First-principles data

BiScSTe$_2$, two-dimensional crystal, under an in-plane biaxial strain of +2% / r2SCAN meta-GGA (remark: doubtful) / E$_{vac}$ − E$_{CBM}$: 5.27 eV
PbO, two-dimensional crystal, uniaxial strain ε$_{yy}$ = +3%, y in-plane and ⊥ shortest lattice vector / DFT (PBEsol) / E$_{vac}$ − E$_{CBM}$: 2.03 eV
InSe, two-dimensional crystal, uniaxial strain ε$_{yy}$ = +2.4%, y in-plane and ⊥ shortest lattice vector / DFT (PBEsol) / E$_{vac}$ − E$_{CBM}$: 4.70 eV
ZrSnS$_4$, two-dimensional crystal, uniaxial strain ε$_{yy}$ = +0.8%, y in-plane and ⊥ shortest lattice vector / HSE06@PBE / E$_{vac}$ − E$_{CBM}$: 6.02 eV
WSSe, two-dimensional crystal, uniaxial strain ε$_{yy}$ = +1%, y in-plane and ⊥ shortest lattice vector / PBE0@PBE / E$_{vac}$ − E$_{CBM}$: 3.09 eV
ordered AlSe$_{0.75}$S$_{0.25}$, two-dimensional crystal / DFT (PBE) / E$_{vac}$ − E$_{CBM}$: 3.89 eV
ordered SnS$_{0.5}$Se$_{0.5}$, two-dimensional crystal / DFT (PBE) / E$_{vac}$ − E$_{CBM}$: 3.29 eV
ordered W$_{0.5}$Mo$_{0.5}$S$_2$, two-dimensional crystal, in-plane uniaxial ε = +1.5%, ⊥ shortest lattice translation, other dimensions kept constant / HSE06 hybrid DFT / E$_{vac}$ − E$_{CBM}$: 4.20 eV
H2MnO2, sheet, +2% biaxial strain in its plane / DFT (PBEsol) / E$_{vac}$ − E$_{CBM}$: 1.64 eV
MoSe2, sheet, on the lattice of MoS2 / DFT (PBE) / E$_{vac}$ − E$_{CBM}$: 3.76 eV
InAl$_2$GaSe$_6$, two-dimensional crystal, under an in-plane biaxial strain of +1.2% / PBE+D3(BJ) (remark: doubtful) / E$_{vac}$ − E$_{CBM}$: 5.31 eV
SnGeSeTe, sheet, +2% uniaxial strain along a shortest lattice vector / HSE06@PBE (remark: doubtful) / E$_{vac}$ − E$_{CBM}$: 3.92 eV
GeTe, two-dimensional crystal, under an in-plane biaxial strain of -1% / r2SCAN meta-GGA / E$_{vac}$ − E$_{CBM}$: 3.33 eV
CrBr$_3$, two-dimensional crystal / DFT-LDA / E$_{vac}$ − E$_{CBM}$: 4.84 eV
GeGaSbTe4, sheet, +3.6% biaxial strain in its plane / RPBE+SOC (remark: doubtful) / E$_{vac}$ − E$_{CBM}$: 4.88 eV
ordered W$_{0.5}$Mo$_{0.5}$Te$_2$, two-dimensional crystal / DFT (PBE) / E$_{vac}$ − E$_{CBM}$: 3.72 eV
CuF$_2$, two-dimensional crystal, under an in-plane biaxial strain of -1.2% / HSEsol / E$_{vac}$ − E$_{CBM}$: 5.18 eV
SnSO$_4$, two-dimensional crystal, under an in-plane biaxial strain of +0.5% / DFT (PBEsol) / E$_{vac}$ − E$_{CBM}$: 3.56 eV
P2Se3, sheet, +1% uniaxial strain in its plane, at right angles to a shortest lattice vector / HSEsol / E$_{vac}$ − E$_{CBM}$: 3.37 eV
ordered Bi$_2$Te$_{1.5}$Se$_{1.5}$, two-dimensional crystal, under an in-plane biaxial strain of +2.25% / DFT (PBEsol) / E$_{vac}$ − E$_{CBM}$: 5.18 eV
ordered AlTe$_{0.5}$Se$_{0.5}$, two-dimensional crystal / DFT (PBEsol) / E$_{vac}$ − E$_{CBM}$: 3.77 eV
PtTe$_2$, two-dimensional crystal / DFT (PBE) / E$_{vac}$ − E$_{CBM}$: 3.32 eV
CdTeMoO6, sheet, +1.5% biaxial strain in its plane / HSE06@PBE / E$_{vac}$ − E$_{CBM}$: 4.03 eV
MoSSe, two-dimensional crystal / DFT (PBE) / E$_{vac}$ − E$_{CBM}$: 4.09 eV
Cr$_2$I$_2$ClBr$_3$, two-dimensional crystal / SCAN (remark: doubtful) / E$_{vac}$ − E$_{CBM}$: 4.76 eV
BePO3, sheet / revPBE / E$_{vac}$ − E$_{CBM}$: 3.08 eV
PtSe$_2$, two-dimensional crystal / r2SCAN meta-GGA / E$_{vac}$ − E$_{CBM}$: 4.37 eV
BiSbSe$_3$, two-dimensional crystal / DFT (PBE) / E$_{vac}$ − E$_{CBM}$: 5.02 eV
Sn3Ge5S4Se4, sheet / DFT-LDA (remark: doubtful) / E$_{vac}$ − E$_{CBM}$: 4.16 eV
SnTe, two-dimensional crystal / HSE06@PBE / E$_{vac}$ − E$_{CBM}$: 3.25 eV
MgCaCl$_4$, two-dimensional crystal / AM05 / E$_{vac}$ − E$_{CBM}$: 2.71 eV
InS, two-dimensional crystal, under an in-plane biaxial strain of +1% / rSCAN / E$_{vac}$ − E$_{CBM}$: 3.72 eV